DFT results

With HSE06, we obtain for monoclinic CaFeOS (space group P21) a shortest distance from Ca to its first shell of neighbours of 2.308 Å and a longest distance from Ca to its first shell of neighbours of 2.309 Å.
With r2SCAN, we obtain for monoclinic Sr3Ca3GeO8 (space group C2/m) a shortest distance from Ca to its first shell of neighbours of 2.374 Å and a longest distance from Ca to its first shell of neighbours of 2.484 Å.
With r2SCAN, we obtain for monoclinic Ca4LaB3O10 (space group Cm) a shortest distance from Ca to its first shell of neighbours of 2.300 Å and a longest distance from Ca to its first shell of neighbours of 2.747 Å.